Calculated properties

compound; space group; theory; ΔHf [eV atom⁻¹]; experiment
monoclinic KN₂SO₂F₅; P2₁/m; r²SCAN+rVV10; -1.30; -
monoclinic Na₅RhO₅; C2/m; r²SCAN; -1.31; -
tetragonal PdCuSi; P4/nmm; r²SCAN; -0.27; -
orthorhombic Ce₃AlS₆; Cmc2₁; r²SCAN; -2.16; -
orthorhombic CaCu₃Ga₂; Cmcm; r²SCAN; -0.26; -
α-krypton difluoride; I4/mmm; r²SCAN+rVV10; -0.15; KrF2 (solid): formation enthalpy = 18.8 kJ/mol, or 0.0649 eV/atom (298 K)
rhombohedral K₃Sc₃ZrTe₈; R3̄m; r²SCAN+rVV10; -1.39; -
monoclinic KAlSe₂; C2/c; r²SCAN+rVV10; -1.31; -
SrLaZn2Si2; P-3m1; r²SCAN; -0.62; -
orthorhombic Ba₄Te₃Se; Pmmm; r²SCAN+rVV10; -2.17; -
tetragonal Li₂Mg₂RhPdZn₂; P4̄m2; r²SCAN; -0.43; -
tetragonal HfNb₂; I4/mmm; r²SCAN; 0.04; -
orthorhombic C₁₂H₁₇ClN₃O₆; Fdd2; r²SCAN+rVV10; -0.13; -
CsRbCuBr4; P21/m; r²SCAN+rVV10; -1.34; -
Hf3SbS8; R-3m; r²SCAN+rVV10; -1.38; -
rhombohedral LaNb₂Co₉; R3̄m; r²SCAN; 0.04; -
tetragonal YCoNiSi₂; I4̄m2; r²SCAN; -0.82; -
tetragonal CaCo₉Si₄; I4/mcm; r²SCAN; -0.32; -
cubic ScRu₂Ga; Fm3̄m; r²SCAN; -0.46; -
hexagonal HoAuGe; P6₃mc; r²SCAN; -0.92; -
Np2O2Cl5; C2/m; r²SCAN+U; -2.37; -
tetragonal La₂RuCu₃Sn₄; P4̄m2; r²SCAN; -0.44; -
tetragonal Ti₅AgAl₄; P4/mmm; r²SCAN; -0.35; -
tetragonal Zr₂Pd₂In; P4₂/mnm; r²SCAN; -0.73; -
monoclinic SbP₅; P2₁/m; r²SCAN; 0.09; -
K2MgU3O11; R-3c; r²SCAN; -3.14; -
orthorhombic AuScSnSe₃; Pnma; r²SCAN+rVV10; -0.90; -
orthorhombic MgTi₅Zn₆; Immm; r²SCAN; -0.21; -
orthorhombic YRuZn; Imma; r²SCAN; -0.38; -
Mg3Pd; Pnma; r²SCAN; -0.40; -
monoclinic RbPbCoCl₅; C2/c; r²SCAN+U+rVV10; -1.43; -
tetragonal Ni₁₂Pt₃Cu; P4/mmm; r²SCAN; -0.05; -